Calculated properties

Crystal; Space group; System; Theory; Remark; Result
AlB₂N₃; Cm; pressurized to 4.5 GPa; DFT (LDA); doubtful; direction-averaged hole mass m_h (harmonic mean) 1.067 m₀
AgNaIn₂Se₄; I-42m; -; DFT (PBEsol); doubtful; direction-averaged hole mass m_h (harmonic mean) 0.222 m₀
icosahedral boron arsenide (B₆As); -; shear strain of +0.75% between the [0001] and [11-20] directions; DFT (LDA); doubtful; direction-averaged hole mass m_h (harmonic mean) 0.781 m₀
Ga₂S₃; Cm; +1.6% uniaxial deformation along [001], cell otherwise fixed; DFT (r2SCAN); doubtful; direction-averaged hole mass m_h (harmonic mean) 1.120 m₀
Mg3CdZn3O7; R3m; -2.4% biaxial strain in the (0001) plane; DFT (PBEsol); -; "direction-averaged hole mass m_h (harmonic mean) 0.581 m₀; strain energy E_s 10.75 meV atom⁻¹; mean in-plane normal stress in the tension-positive convention -5.672 GPa"
C₂Cl₁₆Si₆; P-1; pressurized to 4.5 GPa; r2SCAN+D3(BJ); doubtful; direction-averaged hole mass m_h (harmonic mean) 2.417 m₀
C₄H₇I₂NS₂; Cc; pressurized to 2.5 GPa; PBEsol+D3; -; direction-averaged hole mass m_h (harmonic mean) 1.740 m₀
Bi₂Te₃O₁₀; C2/c; -0.75% equibiaxial strain in (001); DFT (r2SCAN); -; "direction-averaged hole mass m_h (harmonic mean) 1.679 m₀; strain energy E_s 0.572 meV atom⁻¹; mean in-plane normal stress in the tension-positive convention -0.473 GPa"